Simulation summary

| compound | space group | theory | wavenumber of the most intense infrared band [cm^-1] | intensity of the strongest IR band [km/mol] | sum of IR intensities [km/mol] | highest longitudinal-optic (LO) polar mode frequency [cm^-1] |
|---|---|---|---|---|---|---|
| Na2ThF6 | P321 | r²SCAN | 272 | 636 | 2201 | 475 |
| clinopyroxene CaFeGe2O6 | - | r2SCAN+U and HSE06 | 340 | 1046 | 5890 | 874 |
| RbLaMo2O8 | P4/nnc | r²SCAN | 790 | 2979 | 9309 | 927 |
| C2H3MnN9O | P21/c | r2SCAN+rVV10 and HSE06 | 3181 | 2752 | 10587 | 3370 |
| Mn6OF11 | Cm | r2SCAN+U and HSE06 | 292 | 594 | 4989 | 600 |
| Ba2Co(OH)6 | P21/c | r2SCAN+U and HSE06 | 3711 | 574 | 6187 | 3719 |
| InGaAlSb3 | Imm2 | r2SCAN+rVV10 and r2SCAN | 304 | 177 | 890 | 329 |
| lithium niobite | R3m | r²SCAN | 448 | 1076 | 2060 | 729 |
| SrInF5 | C2/c | r²SCAN | 521 | 401 | 1537 | 599 |
| erbium tantalate | C2/c | r²SCAN | 549 | 1255 | 5765 | 835 |
| Ca5Al2Si3O14 | C2/c | r²SCAN | 476 | 2081 | 19386 | 1139 |
| Ag2CdSiTe3S | Cm | r2SCAN+rVV10 and r2SCAN | 462 | 605 | 1734 | 481 |